First-principles data

Crystal  Space group  System  expt.  Theory  Remark  Result
AlB₅N₆  No. 38  -  -  rev-vdW-DF2  doubtful  orientationally averaged effective hole mass (harmonic average) 1.141 m₀
beta-lithium aluminide  No. 227  [001] axis strained uniaxially by +2%  unstrained LiAl (δ, cubic, Fd-3m): density 1.725 g/cm³  GGA-PBE  -  density ρ 1.747 g/cm³; average nearest-neighbour interatomic distance 2.757 angstrom; minimum distance from Li to its nearest neighbors 2.757 angstrom; maximum distance from Li to its first-shell neighbors 2.757 angstrom; average transverse strain -0.726 %